When B2 TiOs is calculated with r²SCAN, the ρ_calc is 13.52 g/cm3, the ΔE vs. competing phases is -275 meV atom⁻¹, the cohesive energy Ec is 7.21 eV atom⁻¹ and the electronic density of states at the Fermi level N(EF) is 0.16 per eV per atom.